Mo at the Σ27 (115)[1-10] symmetric tilt grain boundary in fcc Cu, one solute atom per 1.00 nm² by RPBE (remark: the same calculation in r2SCAN missed its lab check) → minimum segregation energy over all sites, relative to a substitutional site in bulk Cu (negative if bound) -0.30 eV